Calculated properties

| Compound | Symmetry | Case | Method | Result |
|---|---|---|---|---|
| Ce2PdIn8 | P4/mmm, No. 123 | +1.5% uniaxial deformation along [100] | PET-OMat-S (machine-learned potential) | strain energy 1.481 meV per atom; uniaxial stress (+ tensile, − compressive) 1.228 GPa |
| Ba6Ni5O15 | R32, No. 155 | - | optB86b-vdW+U | net magnetization 0.08 Bohr magnetons per atom |